Calculated properties

crystal & space group & system & method & remark & result & lab value \\
\hline
Ruddlesden–Popper Sr3Ti2O7 & #139 & - & DFT-HSE06 & - & computed band gap 3.46 eV & band gap 3.2 eV (layered perovskite) \\
potassium hexafluoroosmate(V) & #148 & - & DFT-r2SCAN & - & B0 20 GPa & - \\
Ca3Te2S & C2/c & - & r²SCAN+rVV10 & - & magnetization M 0.00 μ_B/atom & - \\
Cd5TeS4 & #82 & temperature: 600, bands: hse06, doping: 19 & Boltzmann transport at a constant relaxation time (r²SCAN's bands fitted to HSE06's, with spin-orbit coupling) & - & thermopower at 600 K for 10¹⁹ cm⁻³ hole doping within the constant scattering time approximation 448 μV K⁻¹; conductivity effective mass m*c for 10¹⁹ cm⁻³ p-type doping at 600 K 1.19 m₀; p-type complexity factor Nv*K* at 600 K and p = 10¹⁹ cm⁻³ 1.6; (S²σ)_max for hole doping (CRTA, τ = 10 fs, T = 600 K) 21.9 μW/(cm K²); doping-optimized p-type power factor along the most favorable axis at 600 K for a 10 fs scattering time 22.0 μW/(cm K²); p-type power factor anisotropy at 600 K (best-axis peak over worst-axis value at the same doping) 1.0 & - \\
YPd4As2 & P42/mnm & (201) surface & DFT-r2SCAN & - & surface energy 1.18 J m-2 & - \\
ThTiO4 & #88 & element: O & HSE06, with a core hole and no reference & - & average O 1s binding energy (HSE06, core hole) 526.24 eV & - \\
ZnSc2S4 thiospinel(310) & - & - & DFT-r2SCAN & - & surface energy 0.78 J m-2 & - \\
Cu3Ir4O12 & #204 & - & DFT-r2SCAN & the magnetic order is undecided & magnetization M 0.27 μ_B/atom & - \\
orthorhombic perovskite calcium hafnate & - & - & r²SCANh & - & computed band gap 5.94 eV & - \\
InZr2Te4 & #10 & - & DFT-r2SCAN & - & difference in %R between polarizations (λ = 555 nm) 13 points & - \\
Fe2P-type Pd2Ge & - & - & DFT-PBEsol & - & B0 179 GPa & - \\
half-Heusler MgCuBi & F-43m & (331) surface & DFT-PBEsol & - & surface energy 0.79 J m-2 & - \\
Ca5Ga6O14 & #36 & - & DFT-HSE06 & - & enthalpy of formation -2.45 eV per atom & - \\
ScInO3 & #185 & - & AMSET without the carriers' screening of phonons (r²SCAN's bands fitted to HSE06's, with spin-orbit coupling) & - & μe (AMSET, 900 K) 8 cm²/(V s); AMSET-calculated power factor (PF) at 900 K, maximised over electron concentration 2.3 μW/(cm K²); n-type Seebeck coefficient S (10¹⁹ cm⁻³, 900 K, AMSET) -311 μV K⁻¹; zT_max (n-type, 900 K, assumed κ_lat) 0.18; electron drift mobility along the second-best axis at T = 900 K from AMSET 9 cm²/(V s); electron POP scattering rate at 900 K (undoped crystal) 435.7 per ps & - \\
Mg4Te3S & #25 & - & DFT-r2SCAN & - & high-frequency dielectric constant 4.78 & - \\
chalcopyrite zinc silicon phosphide & #122 & temperature: 300 & DFT-r2SCAN & - & lattice thermal conductivity along the c axis at 300 K (BTE, r2SCAN) 27.95 W/(m·K); r2SCAN isotope effect P = (κ_pure − κ_nat)/κ_nat on the lattice thermal conductivity at 300 K 3.5 % & - \\
CaRh3C & #221 & - & a calculation of the electrons' pair interaction (RPA screening on LDA's bands, with Morel-Anderson retardation) & - & renormalised Coulomb pseudopotential (phonon energy 25 meV) 0.17 & - \\
ZnBeSe2 & #122 & - & DFT-HSE06 & - & computed smallest direct band-gap energy Eg,dir 3.61 eV; computed Eg (with SOC) 3.47 eV & - \\
Ca2LaN & #129 & - & DFT-r2SCAN & - & magnetization M 0.13 μ_B/atom & - \\
beta1-trinickel silicide & - & - & phonons alone in PBEsol, at 300 K & - & electron mean free path at 300 K 11.0 nm & - \\
TiV2Cr(112) & #71 & - & DFT-r2SCAN & - & surface energy 2.25 J m-2 & - \\
Zr6AlO & #148 & - & DFT-r2SCAN & - & enthalpy of formation -0.83 eV per atom & - \\
Nb4W3Mo2 & #164 & - & DFT-r2SCAN & - & density 12.36 g/cm^3; energy relative to competing phases 1 meV per atom; atomisation energy per atom 6.85 eV per atom; density of states at the Fermi level 0.50 per eV per atom & - \\
Ag2HgGeSeS3 & #7 & - & an optimally tuned hybrid (PBE-based, with a spin-orbit correction) & - & offset of the lowest direct gap above the band gap, calculated with the optimally tuned hybrid 0.00 eV & - \\
samarium(III) telluride & #62 & - & Boltzmann equation in the hybrid HSE06 & k-mesh untested & ratio of κL along the most conductive direction to that along the least conductive at 300 K (Boltzmann transport, HSE06) 1.64; smallest principal value of the lattice thermal conductivity tensor at 300 K (HSE06) 1.35 W/(m·K); mean phonon thermal conductivity at 300 K from Boltzmann transport with the HSE06 hybrid functional 1.70 W/(m·K) & - \\
NiHfBr6 & #146 & - & r²SCAN+U & - & enthalpy of formation -1.25 eV per atom & - \\
Dy6TlSi2 & Immm & - & DFT-r2SCAN & - & density 8.72 g/cm^3; energy relative to competing phases 16 meV per atom; density of states at the Fermi level 0.59 per eV per atom & - \\
Ag2AsS2 & Pc & - & DFT-HSE06 & - & computed smallest direct band-gap energy Eg,dir 1.38 eV & - \\
russellite bismuth tungstate & - & - & DFT-r2SCAN & - & largest eigenvalue of κ_lat (r2SCAN, phonon BTE, T = 300 K) 2.42 W/(m·K) & - \\
Mn4Fe2Ga3 & I4/mmm & double counting: fixed, bands: r2scan, kelvin: 600, wavelength: 5000 & r²SCAN+DMFT at 600 K with a fixed double counting & - & band gap in the paramagnetic state (DMFT optics) 0.0 eV; reflectance at a wavelength of 5000 nm from dynamical mean-field theory 81 %; absorption coefficient at a wavelength of 5000 nm from dynamical mean-field theory 23.4 per μm; ratio of DMFT to DFT optical spectral weight up to 0.5 eV 75 %; DMFT solar absorptance of a flat surface 42.5 %; DMFT luminous transmittance of a 10 nm thick metallic film 23 % & - \\
geikielite (MgTiO3) & R-3 & - & PBEsol, with the gap widened to HSE06's & - & electronic part of the relative permittivity after widening the bandgap to that of HSE06 4.1; total (electronic + ionic) dielectric constant with the gap shifted to that of HSE06 19.2 & - \\
Sc3ZnO(211) & #221 & - & DFT-r2SCAN & - & surface energy 1.65 J m-2 & - \\